Calculated properties

Ti2VSn2S10 [C2/m], sheet, 1 layer | rVV10 | density of states within about 0.2 eV of the Fermi level 0.247 states/eV per atom | spin polarisation near the Fermi level 93.06 % | largest spin moment on one atom 0.937 μB
MgAg2Cu, (110) film, about 11 Å thick, with Cd for the outermost Ag | LDA | density of states within about 0.2 eV of the Fermi level 0.357 states/eV per atom
Co₂GaAl, (110) film, t ≈ 8 Å, outermost Al atoms replaced with Hf | optB86b-vdW | density of states within about 0.2 eV of the Fermi level 0.556 states/eV per atom
(1 1 0)-oriented tetragonal Mg₄In₂N surface [I4₁/amd, tetragonal], 7.7 Å slab | r2SCAN+rVV10 (remark: doubtful) | density of states within about 0.2 eV of the Fermi level 0.386 states/eV per atom